Compound; Case; Method; Remark; Result
oxygen interstitial close to the amorphous Al2O3/amorphous SiO2 interface; 0.3 Å into the amorphous SiO2 from interface 2, bonded to 1 Al + 1 O + 1 Si at charge 0, bonded to 3 Al at charge -2; HISS; "one site in one model; its depth differs with its charge; the same calculation in HSE06 missed its lab check"; (0/-2) charge transition level above the a-Al2O3 VBM 2.49 eV
vacant S site near the amorphous Al2O3/monolayer MoS2 interface; 1.5 Å into the monolayer MoS2 from interface 1, at a site bonded to 3 Mo; HSE06+D3(BJ); "one site in one model; a broken-symmetry spin state; this method missed its lab check"; "(-1/-2) charge transition level above the a-Al2O3 VBM 2.59 eV; E_CBM(a-Al2O3) − ε(-1/-2) 2.85 eV"
substitutional As on the Al site near the interface of Al2O3 on cation-terminated In0.5Ga0.5As(001); 1.5 Å into the amorphous Al2O3 from interface 1, the upper cation-terminated (001) face of In0.5Ga0.5As against Al2O3, at a site bonded to 4 O; HSE06; "one site in one model; one charge is only metastable; includes a wider rearrangement of the stack; not converged with the cell's size; this method missed its lab check"; "(-1/-2) charge transition level above the a-Al2O3 VBM 3.83 eV; E_CBM(a-Al2O3) − ε(-1/-2) 1.61 eV"